Calculated properties

Rh self-diffusion along the Σ3 (111)[1-10] symmetric tilt grain boundary in fcc Rh
functional: r2SCAN meta-GGA
remark: this method missed its lab check
energy of formation of a Rh vacancy: 1.62 eV
Rh self-interstitial formation energy: 6.41 eV

Rh self-diffusion along the coincidence interface of Rh(111) with β-Si3N4(0001), commensurate 25:3 interface supercell, rotated 30°, Si3N4 strained 2%/2%
functional: r2SCAN meta-GGA
remark: this method missed its lab check; an idealized interface
energy of formation of a Rh vacancy: 0.74 eV
Rh self-interstitial formation energy: 1.27 eV

Rh self-diffusion along the coincidence interface of Rh(111) with Ta-terminated WC-type TaN(0001), commensurate 16:13 interface supercell, rotated 13.9°, TaN strained 1.5%/1.5%
functional: r2SCAN meta-GGA
remark: this method missed its lab check; an idealized interface
energy of formation of a Rh vacancy: 1.31 eV
Rh self-interstitial formation energy: 4.89 eV

Rh self-diffusion along the coherent interface of Rh(111) with Ru(0001), domain matching at 1:1 surface unit cells, 0° twist, Ru carrying strains of -0.6% and -0.6%
functional: r2SCAN meta-GGA
remark: this method missed its lab check; an idealized interface
energy of formation of a Rh vacancy: 1.79 eV
Rh self-interstitial formation energy: 6.39 eV